Calculated properties

RPBE ΔSCF on r2SCAN+rVV10 geometries run on clean CoSi₂(111) surface with Si–Co–Si trilayer termination, surface Co atom (bonded to 7 Si, and to Zr of the adsorbate; 0.6 Å below the adsorbate-free surface's top heavy atom; one of 3 alike) beside intact adsorbed ZrCp(NMe2)3, coverage = 0.91/nm2 (remark: its lab check passed, but had no case like this; partly dissociated, with a bond stretched by over 18%; its calibration, in a metal, may not carry over) finished: core-level Co 2p3/2 binding energy (from the Fermi level, calibrated to one measured line) = 778.44 eV
PBEsol on r2SCAN geometries run on amorphous Ni₅₀Ta₅₀ with one added V atom, atom relaxed after insertion at the largest voids, unweighted mean over sites (remark: not checked against measurements; a learned potential made the glass) finished: solution energy (against bulk V) = 0.66 eV, solution energy at the easiest hop's saddle (against bulk V) = 1.88 eV
RPBE on r2SCAN geometries run on Si(110):H (1 H per top Si) after H → F exchange at 2.4 sites/nm², recoil ejection of F from the surface, outermost F atom with 1 F-Si bond to the surface, recoil along the outward surface normal, 1.25 nm² cell, 0 K (remark: the same calculation in r2SCAN missed its lab check on differences between elements' cohesive energies) finished: frozen-atom removal energy (to take neutral F far away with every atom frozen) = 5.56 eV
ωB97M-V/C-PCM//B3LYP-D4 run on H₃O⁺-assisted cleavage of the Si–N bond of Si(NH₂)F₂-NHSiH₃ (a Si3N4 model cluster) by H₃PO₄ in water, microsolvated by 3 additional H2O, c(preassociated etchant) = 1 mol/L, associative path (remark: this method missed its lab check; the vibrations don't confirm a saddle) finished: Gibbs energy of the first transition state relative to the separated reactants (Si-O forms, 25 °C) = 20.9 kJ/mol
BEEF-vdW on rev-vdW-DF2 geometries run on pristine (111) facet of Ir, ordered monolayer of the phosphonic acid C10H6F17O3P (R-PO(OH)2 → RPO3H* + ½ H2, R = 1H,1H,2H,2H-perfluorodecyl), 2-molecule cell, 3.14 molecules/nm² (remark: this kind of calculation missed its lab check; such changes were mostly too negative) finished: change in work function on coating = -0.16 eV
HSE run on alpha-quartz SiO2 (P3221), Zr on Si's site next to interstitial K, charge 0, spin 1/2, about C1 symmetry, nucleus: K with 8 O at 2.43 to 3.04 Å, part of the defect, 3.22 Å from the atom with the most spin (remark: this charge is never the stable one; the isotropic part lacks core polarization) finished: principal ³⁹K hyperfine value (smallest in size) = 4.23 MHz, principal ³⁹K hyperfine value (middle in size) = 4.31 MHz, principal ³⁹K hyperfine value (largest in size) = 5.05 MHz
G0W0@ωB97X-D3(BJ)//ωB97X-D3(BJ) run on gaseous Si(NEt2)(OMe)3, name: (diethylamino)trimethoxysilane finished: binding energy of occupied level 19 (counted from the highest, with levels of like energy grouped) = 16.6 eV, binding energy of occupied level 20 (counted from the highest, with levels of like energy grouped) = 16.7 eV, binding energy of occupied level 21 (counted from the highest, with levels of like energy grouped) = 17.8 eV, binding energy of occupied level 22 (counted from the highest, with levels of like energy grouped) = 19.3 eV
PBE0-D4//rev-vdW-DF2 run on gaseous Al2(NMe2)4(Me)2 in the saturated vapor over solid Al2(NMe2)4(Me)2, molecular crystal, space group P21/c, 4 formula units per primitive cell, hypothetical packing copied from the Ga analogue, an ordered model of a disordered crystal (remark: the same calculation in rev-vdW-DF2 missed its lab check on differences between like compounds; melting and decomposition are ignored; this method overstates metal-organics' vapor pressures, on average over tenfold) finished: mole fraction (at the temperature where the vapor pressure is 1 Torr) = 1
HSE run on periclase (MgO), Na–Li defect pair (Na_Mg–Li_Mg), charge 0, spin 1, about C2v symmetry, nucleus: Mg with 6 O at 2.07 to 2.15 Å, 2.15 Å from the atom with the most spin, mean of 4 alike (remark: HSE06, which gave the structure, may spread the hole too far; the isotropic part lacks core polarization) finished: principal ²⁵Mg hyperfine value (smallest in size) = 0.92 MHz, principal ²⁵Mg hyperfine value (middle in size) = 1.19 MHz, principal ²⁵Mg hyperfine value (largest in size) = 1.27 MHz
r²SCAN run on amorphous form of Ga₂O₃, Ga atom (bonded to 5 O; 2.42 Å from the defect) at interstitial H (charge +1; as a hydroxyl; nearest metals Ga at 2.4 Å, Ga at 2.4 Å, Ga at 2.6 Å, Ga at 2.7 Å and Ga at 3.4 Å) (remark: not checked against measurements; a learned potential made the glass; without the cell's charged background, about 0.2 eV higher per unit of positive charge; with the core hole its sign may differ) finished: initial-state Ga 1s binding-energy shift (relative to its element's mean in the defect-free film) = -0.11 eV, initial-state Ga 1s binding-energy shift (relative to the same atom without the defect) = 0.57 eV
HSE run on regular O atom (as a self-trapping site) near the interface of amorphous Al2O3 on amorphous InGa3Zn2O8, within a-Al₂O₃, 3.8 Å beyond interface 2, first shell of 2 Al (remark: one site in one model; shallow levels aren't counted) finished: stable charge with the Fermi level at the VBM of amorphous InGa3Zn2O8 = 1 e, stable charge with the Fermi level at the CBM of amorphous InGa3Zn2O8 = 0.00 e
CCSD(T)//ωB97X-D3(BJ) run on dissociative electron ionisation of isolated TiF₄(CO) (products: TiF₄, CO⁺, 2 e⁻) (remark: not checked against measurements) finished: thermochemical threshold energy at 0 K = 14.14 eV
rev-vdW-DF2 run on subsurface S_i in Cu(100), 1.7 S nm⁻², minimum-energy site for 2.15 Å ≤ depth ≤ 4.3 Å finished: vibrational frequency of S in the fixed host (lowest of three modes) = 326 cm⁻¹, vibrational frequency of S in the fixed host (middle of three modes) = 329 cm⁻¹, vibrational frequency of S in the fixed host (highest of three modes) = 350 cm⁻¹
r2SCAN+rVV10 run on wurtzite ZnS with 4.17% Cd on the cation sublattice, fully relaxed, single Zn₄₆Cd₂S₄₈ SQS, single domain (remark: not checked against measurements) finished: elastic constant C11 = 127 GPa, elastic constant C12 = 62 GPa, elastic constant C13 = 48 GPa, elastic constant C33 = 152 GPa, elastic constant C44 = 28 GPa
DD-r2SCAN run on HfZrO4 (Pc), interstitial O, net spin 1 μB at charge +1 and 0 μB at charge 0 (remark: one charge is never the lowest (negative U); the carrier changes its orbital on the way; the host also self-traps holes; from an extrapolated curve; such barriers missed their lab check, and real ones can be far lower) finished: classical capture barrier from the configuration-coordinate curves (hole capture at charge 0) = 0.00 eV
r²SCAN run on amorphous In-Zn oxide (In:Zn = 5:1), O atom (bonded to 3 In and 1 Zn at 2.05 to 2.30 Å), defect-free, quenched sample 7 (remark: such values missed their lab check; a learned potential made the glass) finished: quadrupole coupling C_Q of ¹⁷O = -3.76 MHz, field-gradient asymmetry η = 0.72
r²SCAN run on Si4O5N2 on Si(001), Si dangling bond (backed by three Si, a centre of the Pb family) with As in place of the Si near the interface, 0.9 Å into the Si from interface 1 (remark: one site in one model; not checked against measurements) finished: passivation reaction energy (negative if exothermic) exchanging atoms with grey As and Si (Fermi level at mid-gap of Si) = -1.15 eV
HSE run on ZrSiO4 (I41/amd), P on Si's site next to Y on Zr's site, charge +1, spin 1/2, about Cs symmetry, nucleus: O with 1 Si at 1.60 Å and 2 Zr at 2.15 to 2.30 Å, 2.67 Å from the atom with the most spin, mean of 2 alike (remark: the sign means little, as η is near 1) finished: quadrupole coupling eQVzz/h of ¹⁷O = -2.36 MHz, field-gradient asymmetry η = 0.99
r2SCAN+rVV10 run on a parallel bilayer of MoSi2N4 sliding from AbBcBbA BcCaCcB to AbBcBbA CaAbAaC stacking, at -4% biaxial strain, sites lettered from the bottom, anions in capitals (remark: this method missed its lab check) finished: width of a shear domain wall (Frenkel-Kontorova model) = 8.30 nm
optB88-vdW//rev-vdW-DF2 run on Ni(acac)2 adsorbed on Ni/Si-terminated NiSi(111) precovered with 2.6 N(CH3)2 per nm², 1.54 nm² cell, acac: acetylacetonate (remark: the same calculation in rev-vdW-DF2 missed its lab check on clean surfaces; the layer rearranges into a higher form than its reference, and a lower one may exist; an adsorbed state may be short-lived) finished: adsorption energy (negative if bound) = -1.34 eV, change in adsorption energy from the clean surface (positive if weaker) = 1.31 eV
rev-vdW-DF2 run on reaction SiH4* → SiH3* + H* on Si-terminated tetragonal MoSi2(112) precovered with 3.6 (Cp) per nm², simulation cell of 1.65 nm² in the surface plane (remark: not checked against measurements; the layer rearranges into a higher form than its reference, and a lower one may exist; the search may have missed a lower arrangement of the layer) finished: reaction energy (each species adsorbed separately) = -0.24 eV
r²SCAN run on amorphous In-Zn oxide (In:Zn = 1:5), Zn atom (bonded to 4 O; 3.70 Å from the defect) (the higher in coupling of 2 such) at an O vacancy with one H 2.3 Å away (charge -1; as H on metal; the missing O was bonded to 1 In and 4 Zn; the metals nearest to the vacant site are Zn at 1.5 Å, Zn at 1.7 Å, Zn at 2.0 Å, Zn at 2.4 Å and In at 2.4 Å) (remark: such values missed their lab check; a learned potential made the glass; it may ionize in a larger cell; metals trap two of the electrons, and in HSE06 such forms are almost never as stable as charge +1) finished: quadrupole coupling C_Q of ⁶⁷Zn = 23.1 MHz, field-gradient asymmetry η = 0.76
r2SCAN+rVV10 run on polar orthorhombic (Pca21) HfO2 with Y on 6.25% of the cation sites and compensating vacancies on 1.56% of the O sites, clamped to the polar phase's (111) plane at -3% biaxial strain, in its own lowest orientation, one quasi-random Hf30Y2O63 cell finished: effective coordination number of Y = 6.8, mean bond length of Y = 2.257 Å, effective coordination number of Hf = 6.6, mean bond length of Hf = 2.107 Å, effective coordination number of O = 3.4, mean bond length of O = 2.112 Å
transition-state theory on rev-vdW-DF2//r2SCAN+rVV10 run on uncovered Au(111) surface, reaction N2H4 → NHNH2* + H* (dissociative adsorption), 1.16 nm² slab cell (remark: r2SCAN+rVV10 missed its lab check on barriers) finished: log10 of the rate of crossing the barrier in s⁻¹ (from the gas at 1 Torr, per free site, 100 °C) = -6.7, log10 of the rate of crossing the barrier in s⁻¹ (from the gas at 1 Torr, per free site, 200 °C) = -4.7, log10 of the rate of crossing the barrier in s⁻¹ (from the gas at 1 Torr, per free site, 300 °C) = -3.3, log10 of the rate of crossing the barrier in s⁻¹ (from the gas at 1 Torr, per free site, 400 °C) = -2.3, log10 of the rate constant of crossing the barrier in s⁻¹ (from the adsorbed state, 100 °C) = -5.2, log10 of the rate constant of crossing the barrier in s⁻¹ (from the adsorbed state, 200 °C) = -1.3
r²SCAN run on TiN (Fm3̄m), ordered alloy with boron at a site fraction x = 1/8 on the nitrogen sublattice, neutral Ti8N7B cell of symmetry Fm-3m, in tension along [100], other stresses relaxed finished: true tensile stress (at 15% tensile strain) = 30.9 GPa, true tensile stress (at 17.5% tensile strain) = 30.5 GPa, true tensile stress (at 20% tensile strain) = 29.6 GPa
GGA-PBEsol run on β-phase Si₃N₄ (0001) surface with areal densities of 6.0 NH₂/nm² and 6.0 NH/nm², band of the rock of NH2 bonded to Si (one mode per cell) at the reacting site before the step N-HfCl3* + N2H4 → N-HfCl2(NHNH2)* + HCl (earlier: HfCl4 binds at N-H and loses Cl as HCl), lateral cell size 1.5 nm² (remark: such values missed their lab check in r2SCAN+rVV10; less sure, as it couples to atoms that were held) finished: harmonic wavenumber = 797 cm-1
LC-ωPBE-D3(BJ)/SMD//B3LYP-D4 run on acidic Si-O hydrolysis of SiF₃-OAl(OH)₂(H₂O) (Al silicate cluster) with H₃O⁺(aq), plus 3 explicit H2O, etchant conc. 1 M, proceeding associatively (remark: this method missed its lab check; includes the metal's uptake of water; the metal may hold too few waters; forms with a further bridge, which can be much lower, were left out) finished: Gibbs energy of the product complex relative to the separated reactants (25 °C) = 3.1 kJ/mol
r2SCAN+rVV10 run on GaN (wurtzite), Sr content 25% and Hf content 25% of cation sites, stress-free, single Ga₂₄Sr₁₂Hf₁₂N₄₈ special quasirandom structure, collective polarization reversal through the hexagonal-BN-like intermediate finished: mean travel of the anions relative to the cations = 1.158 Å, effective charge of an anion over its travel = -3.06 e
HSE06 ΔSCF on r2SCAN geometries run on 4H-SiC, S–O defect pair (S_C–O_C), 4H polytype, charge 0, on the C site with 4 Si at 1.89 Å and the C site with 4 Si at 1.88 to 1.90 Å, atom: O with 2 Si at 1.62 to 1.67 Å, part of the defect (remark: such values missed their lab check) finished: core-level O 1s binding-energy shift (relative to O on C's site at charge +2) = -3.46 eV
LDA on r2SCAN+rVV10 geometries run on a free-standing (001) film of 6 cation layers cut from polar orthorhombic (Pca21) ZrO2, polar axis c, 1×2 cell, with 2 × (OH⁻ added on the positive face and H⁺ added on the negative face), doped with 1 Ca for Zr and 1 O vacancy per 53 Å² cell, dopants in the outermost cation layer at the polarization's negative face (remark: not checked against measurements; includes a lasting rearrangement of the host; sensitive to the arrangement of H) finished: change on doping in the vacuum-level step (polarization's positive face minus polarization's negative face) = -0.89 eV
HSE run on Zn on Al's site near the interface of amorphous Al2O3 on amorphous InGaZnO4, 0.0 Å into the amorphous InGaZnO4 from interface 1, at a site bonded to 5 O, Fermi level at the VBM of amorphous InGaZnO4, against hcp Zn and fcc Al (remark: one site in one model; a hybrid's energy for a metal is a doubtful reference; not checked against measurements) finished: formation energy (charge +1) = 4.21 eV, formation energy (charge 0) = 6.15 eV, formation energy (charge -1) = 7.34 eV
r2SCAN ΔSCF on HSE06 geometries run on GeO2 on Ge(001), mean line of the regular Ge atoms inside the amorphous GeO2 in a stack (remark: one small model of the interface; includes this model's interface dipole) finished: core-level Ge 2p binding-energy shift (relative to the mean line inside the Ge) = 2.33 eV